DFT results

At the DFT (PBEsol) level, Al5Cu6W (Cmmm) (remark: without LO-TO splitting) shows a top zone-centre optical mode of 401 cm⁻¹. According to DFT (PBEsol), BaSrSbI (R3m) (remark: without LO-TO splitting) has a top zone-centre optical mode of 125 cm⁻¹. At the MACE-MPA-0 (machine-learned potential) level, CuInSe4Sn (Imma) (remark: without LO-TO splitting) shows a top zone-centre optical mode of 192 cm⁻¹. According to DFT (PBEsol), AuCu3-type lanthanum tristannide (remark: without LO-TO splitting) has a top zone-centre optical mode of 148 cm⁻¹.